Simulation summary

r2SCAN run on Ra2MgF6 (P-3m1) finished: magnetic moment = 0.00 μ_B/atom
r2SCAN run on PbP (Pmma) finished: magnetic moment = 0.00 μ_B/atom
r2SCAN run on Nb5SeS (I4mm) finished: magnetic moment = 0.00 μ_B/atom
r2SCAN run on LiSbS2 (R-3m) finished: magnetic moment = 0.00 μ_B/atom
r2SCAN run on Cs2IBrF2 (I4mm) finished: magnetic moment = 0.00 μ_B/atom
r2SCAN+rVV10 run on Cs5CuI4 (P4/m) finished: magnetic moment = 0.00 μ_B/atom
r2SCAN+rVV10 run on Rb2Sn2O3 (R-3m) finished: magnetic moment = 0.00 μ_B/atom
PBE run on ZrCu4Al8 (I4/mmm) finished: magnetic moment = 0.00 μ_B/atom